{"formula": "BiSbSe₃", "case": "Ti(Bi) defect in a sheet, substituted fraction x = 1/4", "xc": "DFT (PBEsol)", "length of lattice vector a [Å]": 4.030, "unit-cell parameter b [Å]": 6.978, "thickness between the outermost atoms [Å]": 6.873, "mean dopant–neighbour distance over the 6 closest atoms [Å]": 2.621, "relative change in area per atom [%]": -1.082}
{"formula": "tetragonal Zn₄ZrSb₂As₂", "sg": "P4/mmm", "case": "Bi(Zr) defect, substituted fraction x = 1/4", "xc": "DFT (PBEsol)", "length of lattice vector a [Å]": 4.008, "cell parameter along the c axis [Å]": 12.49, "mean dopant–neighbour distance over the 6 closest atoms [Å]": 3.035, "volume change per atom [%]": 2.329}
{"formula": "hexagonal tungsten sulfoselenide", "sg": "P-6m2", "case": "Cl(Se) defect (site 1 of 2), 8.33% Cl doping", "xc": "PBE+D3(BJ)", "length of lattice vector a [Å]": 3.203, "cell parameter along the c axis [Å]": 24.91, "mean dopant–neighbour distance over the 3 closest atoms [Å]": 2.508, "volume change per atom [%]": -0.692}
{"formula": "Ga4TeSeS2", "sg": "P3m1", "xc": "PBE+D3(BJ)", "length of lattice vector a [Å]": 3.776, "cell parameter along the c axis [Å]": 15.83}
{"formula": "SiGe3O8", "sg": "C2", "case": "Al substituting for Si, 1 in 4", "xc": "DFT (PBEsol)", "length of lattice vector a [Å]": 7.121, "unit-cell parameter b [Å]": 7.107, "cell parameter along the c axis [Å]": 7.089, "mean dopant–neighbour distance over the 4 closest atoms [Å]": 1.745, "volume change per atom [%]": 1.446}
{"formula": "tetragonal CdCu₂", "sg": "I4/mmm", "xc": "DFT (PBE)", "length of lattice vector a [Å]": 3.076, "cell parameter along the c axis [Å]": 9.431, "ρ [g/cm3]": 8.915, "avg. NN distance r_NN [Å]": 2.601, "shortest interatomic distance [Å]": 2.512, "observed": "CdCu2 (P63/mmc): density 9.01 g/cm³"}
{"formula": "rhombohedral calcium cyanamide", "sg": "R-3m", "xc": "DFT (PBE)", "length of lattice vector a [Å]": 3.716, "cell parameter along the c axis [Å]": 14.86, "ρ [g/cm3]": 2.245, "avg. NN distance r_NN [Å]": 1.547, "shortest interatomic distance [Å]": 1.237, "observed": "a = 3.68, c = 14.88 Å (F5_1 type), density 2.292 g/cm³ (293 K)"}
{"formula": "InGaAl2O6", "sg": "R3", "case": "Ge substituting for Ga, 1 in 4", "xc": "DFT (PBE)", "length of lattice vector a [Å]": 5.102, "cell parameter along the c axis [Å]": 13.62, "mean dopant–neighbour distance over the 6 closest atoms [Å]": 2.000, "volume change per atom [%]": 1.047}
{"formula": "rhombohedral KYS₂", "sg": "R-3m", "case": "As(S) defect, 25% As doping", "xc": "r2SCAN meta-GGA", "length of lattice vector a [Å]": 4.012, "cell parameter along the c axis [Å]": 22.96, "mean dopant–neighbour distance over the 3 closest atoms [Å]": 2.978, "volume change per atom [%]": 3.078}
{"formula": "rhombohedral NbMoAl₁₀", "sg": "R-3", "case": "Sn(Al) defect (next to 9 Al and 3 Mo), substituted fraction x = 1/40", "xc": "DFT (PBE)", "length of lattice vector a [Å]": 5.023, "cell parameter along the c axis [Å]": 26.53, "mean dopant–neighbour distance over the 12 closest atoms [Å]": 2.905, "volume change per atom [%]": 1.083}
{"formula": "trigonal ordered Hg₀.₂₅Zn₀.₇₅S", "sg": "P3m1", "case": "Br(S) defect (site 4 of 4), ε_biaxial = +0.75%, strain plane (0001) in the ordered-cell basis, Br doping level 25%", "xc": "DFT (PBE)", "length of lattice vector a [Å]": 3.958, "cell parameter along the c axis [Å]": 14.53, "mean dopant–neighbour distance over the 4 closest atoms [Å]": 2.836, "volume change per atom [%]": 12.15}
{"formula": "rhombohedral GaAlO₃", "sg": "R32", "case": "Ge(Al) defect, substituted fraction x = 1/8", "xc": "DFT (PBEsol)", "length of lattice vector a [Å]": 4.925, "cell parameter along the c axis [Å]": 13.31, "mean dopant–neighbour distance over the 6 closest atoms [Å]": 2.039, "volume change per atom [%]": 2.070}
{"formula": "Zr3Si2", "case": "(100) film, about 11 Å thick", "xc": "DFT (PBE)", "length of lattice vector a [Å]": 3.696, "unit-cell parameter b [Å]": 7.111, "avg. NN distance r_NN [Å]": 2.635, "thickness between the outermost atoms [Å]": 9.289}
{"formula": "rhombohedral Y₃AlO₆", "sg": "R3", "xc": "r2SCAN meta-GGA", "length of lattice vector a [Å]": 5.540, "cell parameter along the c axis [Å]": 14.23, "ρ [g/cm3]": 5.133, "avg. NN distance r_NN [Å]": 2.033, "Y–neighbour distance averaged over the 6 closest atoms [Å]": 2.289}
{"formula": "trigonal ordered In₀.₂₅Ga₀.₇₅Se₀.₅S₀.₅", "sg": "P3m1", "case": "Cd(Ga) defect (next to 1 Ga and 3 S), substituted fraction x = 1/12", "xc": "PBE+D3(BJ)", "length of lattice vector a [Å]": 3.791, "cell parameter along the c axis [Å]": 15.70, "mean dopant–neighbour distance over the 4 closest atoms [Å]": 2.532, "volume change per atom [%]": 0.645}
{"formula": "monoclinic ordered Mg₀.₇₅Zn₀.₂₅O", "sg": "C2/m", "xc": "DFT (PBE)", "length of lattice vector a [Å]": 10.01, "unit-cell parameter b [Å]": 3.022, "cell parameter along the c axis [Å]": 5.228, "β (conventional cell) [deg]": 100.1}